Calculated properties

crystal; symmetry; method; remark; ΔE_mix vs. Cmc21 Cd₂HgS₃ and Cmc21 Zn₂HgS₃ [meV per atom]
ZnCd₃Hg₂S₆ (zinc cadmium mercury sulfide); P1; vdW-DF3-opt1; doubtful: it includes the strain energy of another functional's geometry; 3.429